Computed values

According to DFT-PBEsol, CsK₂YNb₂O₈ [P3̄m1, No. 164] (remark: doubtful: the cell and its end members may not have kept one structure) has a mixing energy relative to K₃YNb₂O₈ and Cs₃YNb₂O₈ in the P3̄m1 structure of -12.65 meV atom⁻¹.